1. tetragonal RuTiSrP₂ (space group I4̄m2, #119): r2SCAN closest Ru–P contact distance 2.43 Å, closest Ti–P contact distance 2.43 Å, closest Sr–P contact distance 3.24 Å
2. triclinic C₂₀H₂₄CuN₁₈O₈ (space group P1̄, #2): r²SCAN+rVV10 valence-band separation Ev1 − Ev2 within the VBM spin channel 0.34 eV, absolute VBM↑–VBM↓ separation 0.35 eV